First-principles data

Task: estimate the harmonic transition-state theory on optB88-vdW//rev-vdW-DF2 result for the reaction Ru(C6H6)* + O* → Ru(cyclo[CCHCHCHCHCH])* + OH* on Ru(10-15) (remark: the same calculation in rev-vdW-DF2 missed its lab check on barriers).
Answer: log₁₀(k$_1$/s⁻¹), forward step, per site with θ = 1 for each adsorbed reactant, T = 200 °C -5.6, log₁₀(k$_1$/s⁻¹), forward step, per site with θ = 1 for each adsorbed reactant, T = 300 °C -2.4, log₁₀(k$_1$/s⁻¹), forward step, per site with θ = 1 for each adsorbed reactant, T = 400 °C -0.1 and common logarithm of the rate constant of the back reaction in s⁻¹ per site, at 300 °C and unit coverages 1.3

Task: estimate the harmonic transition-state theory on r2SCAN+rVV10//rev-vdW-DF2 result for the elementary step Mo(OH)Cl$_4$* + H* → MoCl$_4$* + H$_2$O* on Mo(110) (remark: the same calculation in rev-vdW-DF2 missed its lab check on barriers; only an estimate, as no saddle converged).
Answer: log₁₀(k$_1$/s⁻¹), forward step, per site with θ = 1 for each adsorbed reactant, T = 200 °C 5.2, log₁₀(k$_1$/s⁻¹), forward step, per site with θ = 1 for each adsorbed reactant, T = 300 °C 6.9, log₁₀(k$_1$/s⁻¹), forward step, per site with θ = 1 for each adsorbed reactant, T = 400 °C 8.0 and common logarithm of the rate constant of the back reaction in s⁻¹ per site, at 300 °C and unit coverages 10.2

Q: What does harmonic transition-state theory on RPBE//rev-vdW-DF2 give for the elementary step CH$_3$OH* + F* → CH$_3$O* + HF* on Rh(111) (remark: a lower minimum lies just before the saddle)?
A: The log₁₀(k$_1$/s⁻¹), forward step, per site with θ = 1 for each adsorbed reactant, T = 200 °C is 12.9, the log₁₀(k$_1$/s⁻¹), forward step, per site with θ = 1 for each adsorbed reactant, T = 300 °C is 12.9 and the log₁₀(k$_1$/s⁻¹), forward step, per site with θ = 1 for each adsorbed reactant, T = 400 °C is 13.0.